DFT results

## ZnYScAl (F-43m)
SevenNet-0 (machine-learned potential) results
lowest zone-center optical phonon frequency (negative if imaginary): 99.05 cm^-1

## NbWRu₆Si₄ (I4/mmm)
HISS results
near-Fermi-level density of states (DOS, window half-width ≈ 0.4 eV): 0.322 states/eV per atom

## Cd$_{3}$S$_{2}$Se (Pmn2$_{1}$)
AM05 results
remark: doubtful: it includes the strain energy of another functional's geometry
formation energy from the elements: -0.58 eV per atom

## RbBaSb (P6$_{3}$/mmc)
LDA results
formation energy from the elements: -0.74 eV per atom

## PtCoO$_{2}$ (R$\bar{3}$m)
GGA-PBEsol results
volume: 10.1 Å³/atom

## TiNb$_{2}$Mn$_{3}$ (P4/mmm)
PET-OMat-S (machine-learned potential) results
formation energy from the elements: -0.21 eV per atom

## Sr2ScNbO6 (Fm-3m)
MACE-MPA-0+D3(BJ) (machine-learned potential) results
volume: 13.5 Å³/atom

## BeLiVO4 (I-4), +2.25% biaxial strain in the (100) plane, other dimensions held
DD-RSH-CAM results
calculated E$_{gap}$: 7.49 eV